Calculated properties

Within r²SCAN, a (100) slab of ZrAg5 (space group C2/m) (13.1 Å film) is found to have an average nearest-neighbour interatomic distance of 2.892 Å, an extent of the slab's atomic coordinates along the surface normal of 11.79 Å and a minimum nearest-neighbour distance of 2.867 Å.
Within r2SCAN+D3(BJ), neutral carbon on the nitrogen site in HgC4N2H4Br2 (space group C2/m) (26-atom cell) is found to have an average outward displacement of the defect's nearest neighbors of 0.039 Å and a largest host-atom relaxation distance of 0.146 Å.
Within r2SCANh, F substituting for O (next to 1 Ru) in Ba3CaRu2O9 (space group P63/mmc) (1 in 18) (remark: not the ground state; doubtful) is found to have a computed largest gap near EF of 0.326 eV.
A (100) slab of SrCaAg (space group I4mm) (9.5 Å film) was studied in r²SCAN, where its surface energy per unit area equals 0.65 J m⁻².
A (110) slab of Zr3Ti2Ag (space group P4/mmm) (4.3 Å film) was studied in r²SCAN, where its electronic density of states near the Fermi level (within about 0.2 eV) equals 1.069 states/eV per atom.
A nickel atom occupying a cobalt lattice site in Fe2CoPd9 (space group P4/mmm) (1 in 4) was studied in r²SCAN, where its substitution energy equals -0.14 eV.
Within r²SCAN, LaRuGe (space group P4/nmm) is found to have an electronic density of states near the Fermi level (within about 0.4 eV) of 0.673 states/eV per atom.
Within r2SCAN+SOC, a (001) slab of ScGe3 (space group Cmcm) (7.6 Å film) (remark: doubtful: it includes the strain energy of another functional's geometry) is found to have a surface energy per unit area of 1.00 J m⁻².
Within HSE12s, a rhenium atom occupying a niobium lattice site in wolframite-type InNbO4 (1 in 4) is found to have a computed energy of the lowest unoccupied state relative to the highest occupied state of 2.080 eV, a net magnetic moment of the simulation cell (spin only) of 2 μ_B and a maximum spin magnetic moment on a single atom of 1.739 μ_B.
A (001) slab of BiCoO3 (space group Pnma) (10.6 Å film) was studied in r²SCAN, where its ionisation energy equals 4.40 eV.
A (110) slab of V3W6Cr2 (space group C2/m) (4.2 Å film) was studied in r2SCAN+rVV10, where its electron work function equals 4.70 eV.
A (110) slab of InGa2Sb3 (space group Cmc2_1) (8.6 Å film) was studied in LDA, where its surface energy per unit area equals 0.51 J m⁻².
Within AM05, a neutral tantalum-site vacancy (site 2 of 5) in ordered Ta1.25Nb0.75C (space group Cm) (36-atom cell) is found to have an electronic density of states near the Fermi level (within about 0.4 eV) of 0.469 states/eV per atom.
Within HSE06, a sulfur atom occupying a phosphorus lattice site (site 2 of 4) in Ga3Al4P4As3 (space group R3m) (1 in 12) is found to have a computed largest gap near EF of 1.451 eV and a computed energy of the lowest unoccupied state relative to the highest occupied state of 0.000 eV.
A (001) slab of ZrBi (space group P4/nmm) (18.8 Å film) was studied in HSE06 (remark: doubtful: it includes the strain energy of another functional's geometry), where its surface energy per unit area equals 0.19 J m⁻².
Within r2SCAN+SOC, a hafnium atom occupying a zirconium lattice site in NaZr2AsTe2 (space group R-3m) (1 in 8) is found to have a substitution energy of 0.43 eV.